DFT results

Fe2GaMnN (space group C2/m)
functional: r²SCAN
electrons per atom (filled shells, Ga 4p): 2.7
band centre from the Fermi level (filled shells, Ga 4p): -3.69 eV
electrons per atom (filled shells, N 2p): 4.3
band centre from the Fermi level (filled shells, N 2p): -6.98 eV